Calculated properties

## Pt3Mo (Pm-3m), +1.5% biaxial (001) strain at constant perpendicular cell length
PBEsol+SOC results
N(E) within ~0.2 eV of EF: 1.110 states/eV per atom
maximum local spin moment: 1.256 Bohr magnetons
largest absolute orbital contribution to an atom's magnetic moment: 0.035 Bohr magnetons

## V2TiSrO8 (C2/m)
r2SCAN results
formation energy: -2.99 eV per atom

## ScCs2I5 (P4/mmm), +1.5% uniaxial deformation along [001]
LAK results
energy relative to the unstrained structure: 1.011 meV per atom
uniaxial tensile stress (negative in compression): 0.445 GPa

## Mn2MgSSe2 (Imm2)
PBEsol results
remark: not the ground state
me*: 2.45 m_e